First-principles data

When the reaction cyclo[CH2CH2CH2CHCH]* → cyclo[CH2CH2CHCHCH]* + H* on Si/Ti-terminated C54-TiSi2(131) (axes a < b < c) is calculated with RPBE//rev-vdW-DF2, the activation barrier from the adsorbed reactant is 0.72 eV and the energy of the transition state relative to the gas-phase reactant is 0.53 eV.

When an O atom (bonded to 1 In, 2 Ga and 1 Zn; 3.71 Å from the defect) at an O vacancy (charge 0; the missing O was bonded to 2 Ga and 1 Zn; nearest metals Ga at 1.6 Å, Zn at 1.7 Å, Ga at 2.2 Å, Ga at 2.6 Å and In at 3.3 Å) in amorphous indium gallium zinc oxide with an atomic ratio of In:Ga:Zn = 1:4:1 is calculated with LAK on r2SCAN geometries (remark: such values missed their lab check; a learned potential made the glass; the sign means little, as η is near 1), the quadrupole coupling C_Q of ¹⁷O is 1.66 MHz.

When an O atom (in C2H7O3Sn; bonded to C and Sn) of the adsorbed product of the step O-Sn(OMe)3* + H2O → O-Sn(OH)(OMe)2* + MeOH (earlier: Sn(OMe)4 monomer binds at O-H and loses OMe as MeOH) on hydroxylated (0001) slab of wurtzite ZnO (bridging OH: 5.6 nm⁻²) (surface coverage 0.92 nm⁻²) is calculated with r2SCAN ΔSCF on r2SCAN+rVV10 geometries (remark: its lab check passed, but had no case like this; the slab has an unscreened polarization field; the slab's own field lowers the top's lines by roughly 0.2 eV against the substrate's; the product may have lower forms), the core-level O 1s binding energy (from the vacuum level of the adsorbate-free surface, calibrated to one measured line) is 534.25 eV, the core-level O 1s binding-energy shift (relative to the substrate's own line) is 0.97 eV and the initial-state part of the O 1s shift (relative to the substrate's own line) is -0.07 eV.

We ran rev-vdW-DF2 on CO-precovered (7.8 nm⁻²), Si-terminated NiSi2(111) with adsorbed SiH2I2 (periodic surface cell of 1.15 square nanometres) (remark: the surface itself rearranges; the layer rearranges into a lower form than its reference; the layer has a lower arrangement that the search missed; the layer is metastable) and found that its net Bader charge on the adsorbate is 0.07 e, its work function change on adsorption is -0.16 eV and its highest harmonic wavenumber of the adsorbate is 2188 cm-1.

When the reaction Rh(acac)(cod)* + O* → Rh(acac)* + cyclo[CH(O)CH2CH2CHCHCH2CH2CH]* on Rh(211) (acac: acetylacetonate, cod: 1,5-cyclooctadiene) is calculated with optB88-vdW//rev-vdW-DF2 (remark: the same calculation in rev-vdW-DF2 missed its lab check; the barrier may be far too high, as the path may not begin at the reactant's lowest pose; only an estimate, as no saddle converged), the activation barrier from the separately adsorbed reactants is 1.85 eV.

We ran PBEsol ΔSCF on r2SCAN+rVV10 geometries on an I atom (bonded to Ti) of intact adsorbed TiI4 on bare Si(100) in the p(2×2) buckled-dimer reconstruction (surface coverage 0.85 nm⁻²) (remark: its lab check passed, but had no case like this; at best metastable, as a reacted form is lower; a charge-transfer final state, so the main line may lie higher) and found that its core-level I 3d5/2 binding energy (from the vacuum level of the adsorbate-free surface, calibrated to one measured line) is 624.24 eV.

When the band of the O-H stretch of hydrogen-bonded OH bonded to Si (the lower in wavenumber of 2 such; one mode per cell) at the reacting site after the step O-H* + SiMe3(NEt2) → O-SiMe2(NEt2)* + CH4 on (101)-oriented alpha-cristobalite SiO2 with 4.9 Q3 Si-OH surface sites per nm² (slab model with a cell area of 1.6 nm²) is calculated with r2SCAN+rVV10 (remark: the product may have lower forms), the mean length of the stretching bonds is 1.031 Å, the Cartesian force constant between the bond's two atoms (along the bond) is 23.3 eV/Å² and the hydrogen-bond length from H to N is 1.62 Å.

When Li diffusing interstitially in titanium carbosilicide (No. 194) is calculated with PBEsol on r2SCAN geometries (remark: not checked against measurements), the migration barrier (within the (001) plane) is 0.35 eV, the upper bound on the migration barrier (in all three dimensions) is 4.24 eV and the solution energy at the highest saddle (against bulk Li) is 1.67 eV.